Computed values

1. O₄SrW [C2/c], Au at the W position, site fraction 1/4: DD-RSH-CAM (remark: doubtful) calculated width of the largest electronic gap close to E_F 3.440 eV
2. NiSe [P63/m], (0001) surface, 3.7 Å film: r²SCAN ionization energy 5.2 eV
3. BaInPdSn₂, (100) film, film thickness ~10 Å, plane indexed on the ordered lattice, Cd replacing the outermost In atoms: HSE work function φ 3.6 eV
4. Ag₂Cu [P3m1]: HSE density of states within about 0.4 eV of the Fermi energy 0.227 states/eV per atom
5. Ni₅Pt₆Si [Cmmm]: GGA-PBEsol volume 13 Å^3/atom
6. CoFe₄NiPd₂ [P4mm]: EAM (force field) (remark: doubtful: it relaxed to a cell whose proportions differ from the given one's by over 8%; without LO-TO splitting) ω_max(Γ) 295 cm-1
7. OSc₆Sn₂, (0001) film, film thickness ~10 Å, plane indexed on the ordered lattice, Al replacing the outermost Sc atoms: optB88-vdW work function φ 4.2 eV
8. Cs₂SSr₂Te₂ [C2/m]: HSE volume 47 Å^3/atom
9. Ga₇PdY₂ [P4̄m2], neutral Y monovacancy, 30-atom supercell: r²SCAN density of states within about 0.4 eV of the Fermi energy 0.289 states/eV per atom
10. 2H-BaNiO₃ [P6₃/mmc], Ti at the Ni position, site fraction 1/6: r²SCAN+rVV10 calculated width of the largest electronic gap close to E_F 1.766 eV, calculated gap between the highest occupied and lowest unoccupied levels 1.766 eV
11. MgPbS2 [C2/m], (100) surface, 14.0 Å film: mBEEF conduction band minimum below the vacuum level 3.0 eV
12. CoHf₅Ru₄ (101) [P4/mmm], 6.3 Å thick film: r²SCAN+rVV10 work function φ 3.7 eV
13. Ni3Sn2Sb2 [Cm], (010) surface, 4.0 Å film: GAM density of states within about 0.2 eV of the Fermi energy 0.561 states/eV per atom
14. NbTe₂ [P6̄m2], sheet, 2-layer slab: HSEsol work function φ 5.3 eV
15. Mo2AlSiGe2 [Amm2]: optB88-vdW (remark: doubtful: it includes the strain energy of another functional's geometry) MoAlGe–MoSiGe mixing energy (I4mm endmembers as reference) -17.44 meV/atom
16. Fe2CoPd3 [P4/mmm], (110) surface, 5.6 Å film: r²SCAN surface energy γ 1.9 J/m²
17. GeLa₂O₉Zr₂ [C2/m], P at the O position (site 3 of 7), site fraction 1/18: r²SCAN+D3(BJ)-ATM cell spin magnetic moment 1 μB, largest single-site spin moment (m_max) 0.402 μB
18. MoV₃ (110) [Fm3̄m], 8.5 Å thick film: HISS (remark: doubtful: it includes the strain energy of another functional's geometry) surface energy γ 2.8 J/m²
19. Mg3RhAg2 [P-3m1]: r²SCAN density of states within about 0.4 eV of the Fermi energy 0.312 states/eV per atom
20. CaO₆Ru₂Sr [Amm2], P at the O position (site 2 of 4), site fraction 1/18: GGA-PBEsol density of states within about 0.4 eV of the Fermi energy 0.665 states/eV per atom
21. Se₃TeW₂ [P6̄m2], neutral W monovacancy (site 3 of 3), 36-atom supercell, elemental reference states: TM (remark: doubtful: it includes the strain energy of another functional's geometry) E_form 5.0 eV
22. Al₃NiRh₂ [P4/mmm], neutral Al monovacancy (8-fold site), 24-atom supercell, elemental reference states: GGA-PBEsol E_form 2.8 eV
23. K3Cu3As2 [R-3m], neutral K vacancy (18-fold site), 32-atom cell: r²SCAN mean outward NN displacement Δr around the defect 0.008 Å, maximum atomic displacement in the host lattice 0.229 Å
24. Ce₂N₂Se (101̄1) [P3̄m1], 6.1 Å thick film: HSE average nearest-neighbor distance ⟨d_NN⟩ 2.263 Å, z_max − z_min of the slab's atomic positions 4.658 Å, shortest interatomic contact 2.021 Å
25. CuZrF6 [C2/m], (001) surface, 12.4 Å film: HSE (remark: doubtful) ionization energy 10.3 eV
26. CdNa₂S₄Sn (100) [I4̄], 6.4 Å thick film: sX-LDA calculated E_gap 2.7 eV
27. HgLi₂Se₄Si [I4̄2m]: r²SCAN formation enthalpy -0.8 eV/atom
28. Ru₂Si₂Yb (100) [I4/mmm], 6.2 Å thick film: HSEsol (remark: doubtful) density of states within about 0.2 eV of the Fermi energy 0.400 states/eV per atom
29. Cd₂HgSe₅Zn₂ (112̄0) [R3m], 4.2 Å thick film: r²SCAN conduction band minimum below the vacuum level 3.8 eV
30. C₄TaTi₃ [Pm3̄m]: rev-vdW-DF2 density of states within about 0.4 eV of the Fermi energy 0.263 states/eV per atom
31. In4Ga2Se5S [P3m1], neutral In vacancy (site 2 of 4), 36-atom cell, from the pure elements: r²SCAN+D3(BJ)-ATM (remark: doubtful: it includes the strain energy of another functional's geometry) E_form 2.6 eV
32. C₄HfMoTi₂ (010) [C2/m], 6.2 Å thick film: r²SCAN average nearest-neighbor distance ⟨d_NN⟩ 2.054 Å, z_max − z_min of the slab's atomic positions 4.759 Å, shortest interatomic contact 2.000 Å